Simulation summary

When a Ga atom (bonded to 4 O; 2.65 Å from the defect) at interstitial H (charge -1; as H on metal; nearest metals In at 1.7 Å, Ga at 2.6 Å, In at 2.8 Å, In at 3.0 Å and In at 3.4 Å) in a-In-Ga-O (cation ratio In:Ga = 2:1) is calculated with LAK on r2SCAN geometries (remark: such values missed their lab check; a learned potential made the glass; usually not the lowest form at this charge; includes a lasting rearrangement of the glass), the gallium-71 quadrupolar coupling C_Q is 13.0 MHz.
When a Ga atom (bonded to 4 O at 1.83 to 1.89 Å) (the higher in coupling of 2 such) in amorphous In-Ga-Zn oxide (In:Ga:Zn = 3:2:1) (defect-free, quenched sample 8) is calculated with r2SCAN (remark: such values missed their lab check; a learned potential made the glass), the gallium-71 quadrupolar coupling C_Q is 15.3 MHz and the EFG asymmetry parameter η is 0.23.
We ran HSE06 on r2SCAN geometries on a Ga atom (bonded to 4 O; 3.92 Å from the defect) at interstitial H (charge -1; as H on metal; nearest metals Ga at 1.5 Å, Ga at 2.5 Å, Ga at 2.7 Å, In at 2.9 Å and In at 3.2 Å) in amorphous oxide with a metal composition of In:Ga:Zn = 2:3:1 (remark: such values missed their lab check; a learned potential made the glass; usually not the lowest form at this charge) and found that its gallium-71 quadrupolar coupling C_Q is 11.7 MHz.
When a Ga atom (bonded to 4 O; 3.00 Å from the defect) at interstitial H (charge -1; as a hydroxyl; nearest metals Zn at 2.6 Å, Zn at 2.7 Å, Zn at 2.9 Å, Ga at 3.0 Å and In at 3.2 Å) in amorphous In-Ga-Zn oxide (In:Ga:Zn = 1:3:6) is calculated with r2SCAN (remark: such values missed their lab check; a learned potential made the glass; it may ionize in a larger cell; metals trap two of the electrons, and in HSE06 such forms are almost never as stable as charge +1), the gallium-71 quadrupolar coupling C_Q is 17.9 MHz and the EFG asymmetry parameter η is 0.58.
When a Ga atom (bonded to 4 O; 3.39 Å from the defect) at interstitial H (charge -1; as H on metal; nearest metals Ga at 1.5 Å, Ga at 2.7 Å, Ga at 2.8 Å, Ga at 3.2 Å and Zn at 3.4 Å) in a-Ga-Zn-O (cation ratio Ga:Zn = 5:1) is calculated with r2SCAN (remark: such values missed their lab check; a learned potential made the glass; usually not the lowest form at this charge), the gallium-71 quadrupolar coupling C_Q is 15.7 MHz and the EFG asymmetry parameter η is 0.49.
When a Ga atom (bonded to 5 O; 2.77 Å from the defect) at an O vacancy (charge +2; the missing O was bonded to 3 Ga; nearest metals Ga at 1.8 Å, Ga at 2.1 Å, Ga at 2.4 Å, Ga at 2.8 Å and Ga at 3.3 Å) in Ga2O3 with an amorphous structure is calculated with r2SCAN (remark: such values missed their lab check; a learned potential made the glass; the structure isn't a minimum in HSE06; includes a lasting rearrangement of the glass), the gallium-71 quadrupolar coupling C_Q is 18.8 MHz and the EFG asymmetry parameter η is 0.27.
When a Ga atom (bonded to 5 O; 3.92 Å from the defect) at an O vacancy (charge +2; the missing O was bonded to 2 In and 1 Ga; nearest metals In at 2.3 Å, Ga at 2.3 Å, In at 2.4 Å, Ga at 3.2 Å and In at 3.4 Å) in amorphous In-Ga oxide (In:Ga = 3:1) is calculated with r2SCAN (remark: such values missed their lab check; a learned potential made the glass; includes a lasting rearrangement of the glass; the sign means little, as η is near 1), the gallium-71 quadrupolar coupling C_Q is 10.2 MHz and the EFG asymmetry parameter η is 0.90.
When a Ga atom (bonded to 4 O; to 5 O without the defect; 2.31 Å from the defect) at an O vacancy with one H 2.2 Å away (charge -1; as H on metal; the missing O was bonded to 1 Ga and 3 Zn; the metals nearest to the vacant site are Zn at 1.5 Å, Zn at 1.9 Å, Zn at 2.1 Å, Ga at 2.3 Å and Ga at 3.4 Å) in a-Ga-Zn-O (cation ratio Ga:Zn = 1:1) is calculated with HSE06 on r2SCAN geometries (remark: such values missed their lab check; a learned potential made the glass; the structure isn't a minimum in HSE06; metals trap two of the electrons), the gallium-71 quadrupolar coupling C_Q is 30.8 MHz.